Simulation summary

When Ga<sub>2</sub>In in No. 227 (in the unit cell of MgGa<sub>2</sub>) is calculated with MS-B86bl, the calculated band-gap energy is 0.00 eV. When LaSCl in No. 62 is calculated with GW (G0W0@HSE06), the calculated band-gap energy is 3.24 eV. We ran PBEsol on Sc<sub>2</sub>YLi<sub>3</sub>S<sub>3</sub>Te<sub>3</sub> in No. 157 ((10-10)-plane biaxial strain: +0.8%) and found that its calculated band-gap energy is 1.03 eV. We ran LDA on SiGeO4 in P1 (+0.5% biaxial strain in the (100) plane) and found that its calculated band-gap energy is 4.28 eV. We ran LDA on Ge<sub>3</sub>O<sub>4</sub> in No. 14 (uniaxial strain ∥ [001]: +1.5%, transverse dimensions constant) and found that its calculated band-gap energy is 2.34 eV. When CuRh<sub>2</sub>MgB in No. 123 is calculated with r²SCAN, the calculated band-gap energy is 0.00 eV. We ran LDA on Sn3Cd2HgTe6 in P3m1 (remark: doubtful: the gap is so narrow that the bands may be crossed or inverted) and found that its calculated band-gap energy is 0.12 eV. When NiO2F2 in P-1 (-2.4% uniaxial strain along [010]) is calculated with HSE06, the calculated band-gap energy is 2.20 eV. We ran HSE06 on K2GeH6 in P-3m1 (on the lattice of K2SiH6) and found that its calculated band-gap energy is 1.66 eV. We ran HSE06 on AlBPSb in P3m1 (+2% biaxial strain in the (0001) plane, other dimensions held) and found that its calculated band-gap energy is 1.35 eV. We ran LDA on SnSTe in F-43m and found that its calculated band-gap energy is 0.00 eV. We ran HSE06 on Bi<sub>3</sub>Al<sub>5</sub>Se<sub>3</sub> in No. 25 and found that its calculated band-gap energy is 0.60 eV. When Mo<sub>2</sub>WS<sub>4</sub>Te<sub>2</sub> in No. 8 is calculated with HSE06+D3(BJ), the calculated band-gap energy is 1.21 eV. We ran WC on Nb<sub>2</sub>BaNaO<sub>6</sub> in No. 123 and found that its calculated band-gap energy is 0.00 eV. When ordered MgSe<sub>0.75</sub>Te<sub>0.25</sub> in No. 8 (under uniaxial strain of +0.5% in the [010] direction) is calculated with r2SCANh+SOC, the calculated band-gap energy is 3.05 eV. When monteponite (CdO) ((001) plane strained biaxially by +1.6%, remaining dimensions unchanged) is calculated with HISS (remark: doubtful), the calculated band-gap energy is 1.72 eV. Measurements on CdO (Fm-3m) find an optical gap of 2.29 eV (polycrystal, direct, Burstein-shifted, electron concentration 0.9 to 1.6e20 cm-3, photocurrent quantum yield spectra). When AuRhLa<sub>2</sub> in No. 160 is calculated with HSE06, the calculated band-gap energy is 0.00 eV. We ran HSE06 on CdAg<sub>2</sub>SiSSe<sub>3</sub> in No. 8 ((001)-plane biaxial strain: -1%) and found that its calculated band-gap energy is 1.49 eV. We ran r²SCAN on Al<sub>3</sub>AsSb<sub>2</sub> in No. 119 ((001)-plane biaxial strain: -3.6%) and found that its calculated band-gap energy is 1.13 eV. When Bi<sub>2</sub>O<sub>2</sub>Te in No. 139 is calculated with HSE06 (remark: doubtful), the calculated band-gap energy is 0.29 eV. When Cu2SiS3 in Cmc21 is calculated with HSE06, the calculated band-gap energy is 2.49 eV. In the lab, Cu2SiS3 (phase not stated) shows a band gap of 2.56 eV. When W<sub>3</sub>Nb in No. 123 is calculated with HSE06, the calculated band-gap energy is 0.00 eV. When Zr<sub>2</sub>PtS<sub>3</sub>Te<sub>3</sub> in No. 8 is calculated with r2SCAN+D3(BJ), the calculated band-gap energy is 0.25 eV. We ran DD-RSH-CAM on In<sub>2</sub>YRbF<sub>6</sub> in No. 146 and found that its calculated band-gap energy is 5.78 eV. When GeHfO<sub>3</sub> in No. 11 is calculated with TPSSh, the calculated band-gap energy is 3.30 eV. We ran HSE06 on AlGa<sub>2</sub>N<sub>2</sub>P in No. 156 ((11-20)-plane biaxial strain: -2%) and found that its calculated band-gap energy is 0.00 eV. We ran HSE06 on příbramite (CuSbSe2) in Pnma and found that its calculated band-gap energy is 1.23 eV. In experiments on CuSbSe2 (Pnma), the optical gap is 1.05 eV (orthorhombic, single crystal, solvothermally grown). When In<sub>2</sub>Sc<sub>2</sub>BN<sub>5</sub> in No. 160 is calculated with HSE06, the calculated band-gap energy is 2.51 eV. We ran HSE06 on SnSi<sub>2</sub>Ge<sub>3</sub> in No. 156 ((0001)-plane biaxial strain: -0.5%) (remark: doubtful) and found that its calculated band-gap energy is 0.33 eV. We ran rVV10 on SnTe in No. 156 and found that its calculated band-gap energy is 0.00 eV. Experiment gives SnTe (NaCl type, Fm-3m) a band gap of 0.18 eV (300 K). When NaLi2Lu3S6 in C2/m is calculated with PBEsol, the calculated band-gap energy is 1.93 eV. When ZnBa<sub>2</sub>O<sub>3</sub> in No. 71 is calculated with HSE12s, the calculated band-gap energy is 2.32 eV.